compound & system & method & remark & result \\
\hline
amorphous InGaZnO$_4$ & Ga atom (bonded to 4 O; 3.63 Å from the defect) at an O vacancy (charge 0; the missing O was bonded to 1 Ga and 3 Zn; nearest metals Ga at 1.5 Å, Zn at 1.5 Å, Zn at 2.6 Å, Zn at 2.7 Å and Ga at 3.6 Å) & HSE06 on r2SCAN geometries & such values missed their lab check; a learned potential made the glass & quadrupole coupling C_Q of ⁷¹Ga -24.6 MHz \\
amorphous multicomponent oxide with In, Ga and Zn cations in a mole ratio of 5:1:6 & Ga atom (bonded to 4 O; 2.83 Å from the defect) at interstitial H (charge -1; as H on metal; nearest metals Zn at 1.7 Å, Zn at 1.7 Å, Ga at 2.8 Å, Zn at 3.0 Å and In at 3.1 Å) & r²SCAN & such values missed their lab check; a learned potential made the glass; usually not the lowest form at this charge & quadrupole coupling C_Q of ⁷¹Ga 16.1 MHz; field-gradient asymmetry η 0.78 \\